First-principles data

PBEsol predicts that trigonal C3Pb3Sn2Ti2 in P3m1, #156 has a volumetric mass density of 8.073 g/cm³, a mean nearest-neighbour distance of 2.324 Å, a lattice parameter a of 3.488 Å, a lattice parameter c of 19.35 Å and an average Pb-site bond length (first coordination sphere) of 2.240 Å.
PBE predicts that orthorhombic B4InTa in Pmmm, #47 has a volumetric mass density of 9.113 g/cm³, a mean nearest-neighbour distance of 2.021 Å, a lattice parameter a of 3.074 Å, a lattice parameter b of 3.782 Å, a lattice parameter c of 5.312 Å and an average In-site bond length (12 nearest neighbors) of 2.609 Å.
PBE predicts that trigonal In2NP in P3m1, #156 has a volumetric mass density of 5.431 g/cm³, a mean nearest-neighbour distance of 2.296 Å, a lattice parameter a of 3.878 Å, a lattice parameter c of 6.447 Å and an average In-site bond length (first coordination sphere) of 2.344 Å.
PBE+D3(BJ) gives trigonal SSe3WZr in P3m1, #156 a volumetric mass density of 7.090 g/cm³, a mean nearest-neighbour distance of 2.567 Å, a lattice parameter a of 3.429 Å, a lattice parameter c of 12.51 Å and an average Zr-site bond length (6 nearest neighbors) of 2.595 Å.
PBEsol gives tetragonal CHf4Sb4 in I4/mmm, #139 a volumetric mass density of 7.687 g/cm³, a mean nearest-neighbour distance of 2.614 Å, a lattice parameter a of 4.502 Å, a lattice parameter c of 25.86 Å and an average Sb-site bond length (first coordination sphere) of 2.981 Å.
Experiment gives unstrained P2Pt (Pa-3) a density of 9.238 g/cm³ (300 K). PBEsol gives pyrite-type P2Pt (+1.5% equibiaxial strain in (001)) a volumetric mass density of 9.024 g/cm³, a mean nearest-neighbour distance of 2.265 Å, a shortest P nearest-neighbour distance of 2.200 Å, a longest P bond length in the first coordination shell of 2.418 Å and a strain perpendicular to the (001) plane of -0.524 %.
In the lab, unstrained F2Pb (cubic, Fm-3m) shows a density of 7.68 g/cm³. PBE predicts that beta-F2Pb (+2.4% equibiaxial strain in (001)) has a volumetric mass density of 7.379 g/cm³, a mean nearest-neighbour distance of 2.618 Å, a shortest Pb nearest-neighbour distance of 2.618 Å, a longest Pb bond length in the first coordination shell of 2.618 Å and a strain perpendicular to the (001) plane of -2.186 %.
PBEsol predicts that cubic NNi4 in P-43m, #215 (-1% equibiaxial strain in (001)) has a volumetric mass density of 8.018 g/cm³, a mean nearest-neighbour distance of 1.735 Å, a shortest N nearest-neighbour distance of 1.735 Å, a longest N bond length in the first coordination shell of 1.735 Å and a strain perpendicular to the (001) plane of 1.921 %.
LDA predicts that Ga5N2As3 in I-4m2 has a volumetric mass density of 5.845 g/cm³, a mean nearest-neighbour distance of 2.180 Å, a lattice parameter a of 3.658 Å, a lattice parameter c of 25.54 Å and an average N-site bond length (4 nearest neighbors) of 2.063 Å.
r2SCAN gives HfSnO4 in Pnc2 a volumetric mass density of 8.317 g/cm³, a mean nearest-neighbour distance of 2.029 Å, a lattice parameter a of 5.217 Å, a lattice parameter b of 4.843 Å, a lattice parameter c of 5.708 Å and an average Sn-site bond length (7 nearest neighbors) of 2.249 Å.
PBE predicts that rhombohedral Al2BiO6Ru in R3, #146 has a volumetric mass density of 7.050 g/cm³, a mean nearest-neighbour distance of 1.953 Å, a lattice parameter a of 5.251 Å, a lattice parameter c of 13.61 Å and an average Al-site bond length (first coordination sphere) of 1.928 Å.
PBE+D3(BJ) predicts that trigonal MoSSe3Ti in P3m1, #156 has a volumetric mass density of 5.825 g/cm³, a mean nearest-neighbour distance of 2.497 Å, a lattice parameter a of 3.316 Å, a lattice parameter c of 12.36 Å and an average Ti-site bond length (6 nearest neighbors) of 2.529 Å.
PBE gives SnC4 in R3m a volumetric mass density of 5.843 g/cm³, a mean nearest-neighbour distance of 1.799 Å, a lattice parameter a of 2.718 Å, a lattice parameter c of 44.43 Å and an average Sn-site bond length (4 nearest neighbors) of 2.490 Å.
PBE gives tetragonal BeS5Zn4 in I-4m2, #119 a volumetric mass density of 3.785 g/cm³, a mean nearest-neighbour distance of 2.292 Å, a lattice parameter a of 3.752 Å, a lattice parameter c of 26.85 Å and an average S-site bond length (4 nearest neighbors) of 2.309 Å.
rev-vdW-DF2 predicts that monoclinic I2SiTe in C2/m, #12 has a volumetric mass density of 5.045 g/cm³, a mean nearest-neighbour distance of 2.658 Å, a lattice parameter b of 3.582 Å, a β (conventional cell) of 113.5 ° and an average Te-site bond length (first coordination sphere) of 2.527 Å.
Experimentally, Ag3Hg (luanheite) has a density of 12.57 g/cm³ (from X-ray cell). PBE predicts that cubic Ag3Hg in Pm-3m, #221 has a volumetric mass density of 11.49 g/cm³, a mean nearest-neighbour distance of 2.992 Å, a lattice parameter a of 4.231 Å and an average Hg-site bond length (12 nearest neighbors) of 2.992 Å.
PBE predicts that orthorhombic O2OsS2Sr2 in Imm2, #44 has a volumetric mass density of 5.871 g/cm³, a mean nearest-neighbour distance of 2.314 Å, a lattice parameter a of 3.884 Å, a lattice parameter b of 4.656 Å, a lattice parameter c of 14.44 Å and an average Os-site bond length (3 nearest neighbors) of 1.974 Å.
PBE predicts that tetragonal C2SrV2 in P4mm, #99 (antiferromagnetic order between adjacent (110) planes) has a volumetric mass density of 4.192 g/cm³ and a mean nearest-neighbour distance of 2.118 Å.
PBEsol gives monoclinic AsGaIn2Sb2 in C2, #5 (C2 chemical order, 56% hetero-pairs) a volumetric mass density of 6.962 g/cm³, a mean nearest-neighbour distance of 2.788 Å, a lattice parameter a of 7.387 Å, a lattice parameter b of 12.23 Å, a lattice parameter c of 6.954 Å and a β (conventional cell) of 110.3 °.
PBEsol gives anti-Th3P4-type Bi3La4 a volumetric mass density of 8.528 g/cm³, a mean nearest-neighbour distance of 3.251 Å, a lattice parameter a of 9.729 Å and an average Bi-site bond length (8 nearest neighbors) of 3.371 Å.
PBEsol predicts that orthorhombic ordered Sc0.5Al0.5N in Imma, #74 has a volumetric mass density of 4.221 g/cm³, a mean nearest-neighbour distance of 2.109 Å, a lattice parameter a of 6.076 Å, a lattice parameter b of 8.553 Å and a lattice parameter c of 6.053 Å.
LDA predicts that B2 RuV in Pm-3m, #221 (+2% equibiaxial strain in (001)) has a volumetric mass density of 9.684 g/cm³, a mean nearest-neighbour distance of 2.569 Å, a shortest Ru nearest-neighbour distance of 2.569 Å, a longest Ru bond length in the first coordination shell of 2.569 Å and a strain perpendicular to the (001) plane of -2.506 %.
PBEsol predicts that orthorhombic CrGe2Lu in Cmcm, #63 has a volumetric mass density of 8.406 g/cm³, a mean nearest-neighbour distance of 2.470 Å, a lattice parameter a of 4.128 Å, a lattice parameter b of 15.51 Å, a lattice parameter c of 4.594 Å and an average Lu-site bond length (15 nearest neighbors) of 3.262 Å.
PBEsol gives trigonal AlBNP in P3m1, #156 a volumetric mass density of 3.006 g/cm³, a mean nearest-neighbour distance of 1.766 Å, a lattice parameter a of 3.155 Å, a lattice parameter c of 5.305 Å and an average Al-site bond length (3 nearest neighbors) of 1.905 Å.